First-principles data

Crystal, System, Theory, Remark, Result
InGaZnO4 in the amorphous phase, "O atom (neighbours Zn at 1.90 Å (which has 3 O), Zn at 2.00 Å (4 O), Zn at 2.01 Å (4 O), In at 2.18 Å (6 O)), defect-free, quenched sample 8, 1 eV broadening, energy scale calibrated to ZnO's measured peak", r²SCAN with a full core hole, not checked against measurements; a learned potential made the glass, maximum cross-section σ_max of the 1st of 3 O K-edge absorption peaks 0.99 Mb; O K-edge absorption cross section at the 2nd of 3 peaks 1.04 Mb; O K-edge XANES intensity at the top of peak 3 of 3 (as a cross section) 0.40 Mb
"SiOCH, modeled as methylated amorphous SiO2 with 2.8 Si-CH3 and 1.4 OH per nm²", "reaction [C7H5O2]* + Ru(EtCp)2 → EtCp* + [C7H5O2]Ru(EtCp) (Ru(EtCp)2 = bis(ethylcyclopentadienyl)ruthenium) at a full inhibitor layer of benzoic acid (bound by PhCOOH + OH* → C7H5O2* + H2O; 0.7 per nm²), 1.45 nm² cell", ωB97M-V//r²SCAN+rVV10, "not checked against measurements; a higher saddle may lie on the way; from a constrained structure, not a true saddle; one patch of a glass that a learned potential made; the slab may have a lower form", ΔETS (vs. separated reactants) 3.31 eV; activation barrier from the adsorbed state 4.22 eV